First-principles data

We ran r2SCAN on monoclinic Sr₂CuP₂ (space group C2/m) and found that its bulk modulus is 61 GPa.
We ran r2SCAN on tetragonal Ba₂SrAg₃ (space group P4/mmm) and found that its mean Bader basin volume (Ba) is 30.2 Å³, its mean Bader basin volume (Sr) is 21.4 Å³ and its mean Bader basin volume (Ag) is 37.7 Å³.
When triclinic C₃₂H₂₄Br₄N₈O₁₀Zn (space group P-1) is calculated with r²SCAN+rVV10, the mean Bader charge (Zn) is 1.39 e, the mean Bader charge (C) is 0.39 e, the mean Bader charge (O) is -1.23 e, the mean Bader charge (N) is -1.03 e, the mean Bader charge (H) is 0.27 e and the mean Bader charge (Br) is -0.02 e.
We ran r2SCAN on tetragonal Sc₃FePd₂ (space group P4/mmm) and found that its states at the Fermi level per eV per atom of its element (Sc 3d) is 0.58, its states at the Fermi level per eV per atom of its element (Fe 3d) is 1.58 and its states at the Fermi level per eV per atom of its element (Pd 4d) is 0.14.
When orthorhombic Ir₆ZnAl₅ (space group Cmmm) is calculated with r2SCAN, the elastic constant (C44) is 143 GPa, the elastic constant (C55) is 144 GPa and the elastic constant (C66) is 131 GPa.
We ran HSE06 on monoclinic BaB₂O₃(OH)₂ (space group P2/c) and found that its calculated least direct gap is 6.71 eV and its calculated band gap with spin-orbit coupling is 6.71 eV.
We ran r2SCAN on orthorhombic potassium cuprate(III) (KCuO₂) (space group Cmcm) and found that its electrons per atom (filled shells, K 3p) is 6.0, its band centre from the valence band top (filled shells, K 3p) is -12.22 eV, its electrons per atom (filled shells, Cu 3d) is 9.0, its band centre from the valence band top (filled shells, Cu 3d) is -3.10 eV, its electrons per atom (filled shells, O 2p) is 5.0 and its band centre from the valence band top (filled shells, O 2p) is -2.52 eV.
When cinnabar-type mercury selenide is calculated with r²SCAN+rVV10, the distance to the next valence band is 0.00 eV.
We ran r2SCAN on monoclinic ScCo₃Si₂ (space group C2/m) and found that its states at the Fermi level is 0.42 per eV per atom.
When tetragonal Ni₆ZnGa (space group P4/mmm) is calculated with r²SCAN+SOC, the magnetic anisotropy constant is 0.039 MJ/m³, the magnetic anisotropy energy is 0.0035 meV per magnetic atom and the spin magnetisation is 0.32 T.
When TiO2(B) (space group C2/m) is calculated with r2SCAN, the mean Bader basin volume (Ti) is 7.1 Å³ and the mean Bader basin volume (O) is 14.1 Å³.
We ran r2SCAN on CaY2PtO6 (space group P21/c) and found that its cohesive energy with spin-orbit coupling is 6.03 eV/atom.
We ran r2SCAN on monoclinic RbV₂O₆H (space group C2/c) and found that its electrons per atom (filled shells, Rb 4p) is 6.0, its band centre from the valence band top (filled shells, Rb 4p) is -8.13 eV, its electrons per atom (filled shells, V 3d) is 2.9, its band centre from the valence band top (filled shells, V 3d) is -2.74 eV, its electrons per atom (filled shells, O 2p) is 4.8 and its band centre from the valence band top (filled shells, O 2p) is -1.76 eV.
When orthorhombic BaCaPt₂Ga₄ (space group Amm2) is calculated with r2SCAN, the quadrupole coupling size (Ca) is 3.29 MHz and the highest NQR line (Ca) is 0.646 MHz.
When hexagonal NaSnSb (space group P6₃mc) is calculated with r²SCAN+rVV10, the shear modulus is 16.3 GPa, the Young's modulus is 40.6 GPa, the Poisson ratio is 0.25, the density is 4.68 g/cm³, the hydrostatic bulk modulus is 25.3 GPa and the universal anisotropy index is 0.65.
When trigonal RbAgSbCl₆ (space group P312) is calculated with r²SCAN+rVV10 shifted to the HSE06 gap, the calculated onset above band gap is 0.04 eV, the onset of direct absorption at 10 per μm is 0.99 eV, the direct absorption at 589 nm is 0.00 per μm and the efficiency of an ideal solar cell 0.5 μm thick by direct absorption is 9.5 %.